- V2SiGe (Fm-3m), at 12 GPa: PBEsol average DOS within approximately ±0.2 eV of the Fermi level 1.037 states/eV per atom, average Fermi velocity 3.279 10⁵ m/s
- Fe (Fm-3m), +1% uniaxial strain along [111]: rMS-RPBEl average DOS within approximately ±0.2 eV of the Fermi level 0.975 states/eV per atom, average Fermi velocity 3.832 10⁵ m/s, electron spin polarization in an energy window around E_F -68.63 %
- orthorhombic Cd3OSi (Imma): PBEsol average DOS within approximately ±0.2 eV of the Fermi level 0.200 states/eV per atom
- orthorhombic B2CoMn (Pmc2_1), under 2 GPa pressure: LDA average DOS within approximately ±0.2 eV of the Fermi level 0.935 states/eV per atom, electron spin polarization in an energy window around E_F 1.43 %, highest spin magnetic moment among all atomic sites 0.966 μB
- tetragonal CoHf4Zr (P4/mmm), +1.2% strain applied along the [001] axis: r²SCAN average DOS within approximately ±0.2 eV of the Fermi level 1.043 states/eV per atom, strain energy 0.609 meV atom⁻¹, uniaxial stress (+ tensile, − compressive) 0.764 GPa
- cubic Ba2FeO6Pt (Fm-3m): mBEEF average DOS within approximately ±0.2 eV of the Fermi level 0.344 states/eV per atom, electron spin polarization in an energy window around E_F -91.91 %, highest spin magnetic moment among all atomic sites 3.979 μB
- orthorhombic GeV5 (Cmmm), +1.5% equibiaxial strain in (100), other strain components zero: PBEsol average DOS within approximately ±0.2 eV of the Fermi level 0.957 states/eV per atom, strain energy 7.520 meV atom⁻¹, average in-plane stress (tensile positive) 6.103 GPa
- cubic F6NbSr (Fm-3m): SOGGA (remark: doubtful: the average over energy may be far from the value at the Fermi level itself, and can even change the other way) average DOS within approximately ±0.2 eV of the Fermi level 1.738 states/eV per atom
- hexagonal N2SiZn (P-6m2): LDA average DOS within approximately ±0.2 eV of the Fermi level 0.257 states/eV per atom, average Fermi velocity 5.397 10⁵ m/s
- hexagonal Si2Ta, +0.75% isotropic strain within the (0001) plane: v2-sregTM average DOS within approximately ±0.2 eV of the Fermi level 0.340 states/eV per atom
- tetragonal AlPbY4Zn4 (P4/m), -0.8% isotropic strain within the (100) plane: r²SCAN average DOS within approximately ±0.2 eV of the Fermi level 0.537 states/eV per atom, strain energy 1.347 meV atom⁻¹, average in-plane stress (tensile positive) -1.204 GPa
- La3Ru2Ge3 (C2/m), +2% biaxial strain in the (010) plane, other dimensions held: PBEsol average DOS within approximately ±0.2 eV of the Fermi level 0.571 states/eV per atom, strain energy 8.823 meV atom⁻¹, average in-plane stress (tensile positive) 3.007 GPa
- rhombohedral BiCaSSe (R3m): PBEsol average DOS within approximately ±0.2 eV of the Fermi level 0.562 states/eV per atom, average Fermi velocity 4.244 10⁵ m/s
- monoclinic CLa2Pb2Ru2 (C2/m), under 1 GPa pressure: r²SCAN average DOS within approximately ±0.2 eV of the Fermi level 0.514 states/eV per atom
- tetragonal Ag4Mg5Tl (P4/mmm): HSE06 average DOS within approximately ±0.2 eV of the Fermi level 0.253 states/eV per atom
- rhombohedral Al2C2NZr5 (R-3m): r²SCAN average DOS within approximately ±0.2 eV of the Fermi level 0.322 states/eV per atom